First-principles data

We ran DFT-LDA on RuNiCu (Imm2) (at 7.5 GPa) and found that its calculated E<sub>gap</sub> is 0.00 eV.